Computed values

According to r2SCAN+rVV10, Rb2GeBr2Cl4 (I4/mmm) has an electric field gradient V<sub>zz</sub> at Cl of 19.6 ×10²¹ V/m², an asymmetry parameter of the electric field gradient at Cl of 0.02, an unsigned quadrupole coupling constant (QCC) of Cl of 38.8 MHz and a maximum chlorine nuclear quadrupole resonance (NQR) frequency of 19.4 MHz.

According to r2SCAN, GaCuPtHf (F-43m, no. 216) has a spectral position of the reflectivity minimum of 410 nm and a reflectance at the dip minimum of 40 %.

According to r2SCAN, ZnAu<sub>2</sub> (Cmcm, no. 63) has a resistivity–mean free path product along the worst axis of 13.5 ×10⁻¹⁶ Ω m².

According to r2SCAN, wurtz-stannite CdAg<sub>2</sub>GeS<sub>4</sub> has a VB1–VB2 splitting of 0.01 eV.

According to r2SCAN, PdRh<sub>3</sub>Fe<sub>2</sub> (P4/mmm, no. 123) has a ratio of absorption cross-section to particle volume for a small sphere suspended in water at wavelengths of 400 to 700 nm of 11 μm²/μm³ and a ratio of absorption cross-section to particle volume for a small sphere suspended in water at wavelengths of 700 to 1350 nm of 3.8 μm²/μm³.

According to r2SCAN, Mo<sub>6</sub>NbHf (Amm2, no. 38) has an imaginary part of the dielectric constant due to interband transitions at 3 eV of 20 and an imaginary part of the dielectric constant due to interband transitions at 5 eV of 15.

At the r2SCAN level, Ga<sub>8</sub>Pd<sub>3</sub>Y<sub>3</sub> (Immm, no. 71) shows a cell volume per atom of 18.0 Å^3/atom.

At the r2SCAN level, Ir<sub>2</sub>NiSe<sub>4</sub> (Fd-3m, no. 227) shows a real part of the dielectric function at 633 nm of 7.6 and an imaginary part of the dielectric function at 633 nm of 13.

According to r2SCAN+rVV10, TcTlH<sub>2</sub>Br<sub>8</sub> (C2/m, no. 12) has a cell volume per atom of 27.3 Å^3/atom.

According to r2SCAN, SnLa<sub>5</sub> (C2/m, no. 12) has an imaginary part of the dielectric constant due to interband transitions at 0.5 eV of 100, an imaginary part of the dielectric constant due to interband transitions at 0.75 eV of 64, an imaginary part of the dielectric constant due to interband transitions at 1 eV of 51, an imaginary part of the dielectric constant due to interband transitions at 1.25 eV of 42, an imaginary part of the dielectric constant due to interband transitions at 1.5 eV of 32 and an imaginary part of the dielectric constant due to interband transitions at 2 eV of 21.

At the r2SCAN+rVV10 level, InZn<sub>4</sub>Se<sub>5</sub> (R3m, no. 160) shows a cell volume per atom of 24.2 Å^3/atom.

According to r2SCAN, Al<sub>6</sub>Ag<sub>5</sub> (C2/m, no. 12) has an average Bader charge of Ag of -0.56 e and an average Bader charge of Al of 0.47 e.

According to r2SCAN+U, K<sub>2</sub>Fe(SO<sub>4</sub>)<sub>2</sub>·2H<sub>2</sub>O (P-1, no. 2) has a single-crystal elastic constant C11 of 98.4 GPa, a single-crystal elastic constant C12 of 35.5 GPa, a single-crystal elastic constant C13 of 22.0 GPa, a single-crystal elastic constant C22 of 49.8 GPa, a single-crystal elastic constant C23 of 16.0 GPa and a single-crystal elastic constant C33 of 59.8 GPa.

At the r2SCAN level, Ni4Pt7 (P-1) shows a resistivity–mean free path product along the worst axis of 13.2 ×10⁻¹⁶ Ω m² and a current spin polarisation P of 31 %.

At the r2SCAN+rVV10 level, SrKP (Pnma, no. 62) shows an electric field gradient V<sub>zz</sub> at K of -0.93 ×10²¹ V/m², an asymmetry parameter of the electric field gradient at K of 0.71, an unsigned quadrupole coupling constant (QCC) of K of 1.35 MHz, a maximum potassium nuclear quadrupole resonance (NQR) frequency of 0.730 MHz, an electric field gradient V<sub>zz</sub> at Sr of 3.58 ×10²¹ V/m² and an asymmetry parameter of the electric field gradient at Sr of 0.45.

According to r2SCAN, UTh<sub>3</sub>Ca<sub>4</sub>N<sub>8</sub> (R-3m, no. 166) has a computed VBM–CBM gap of 0.00 eV.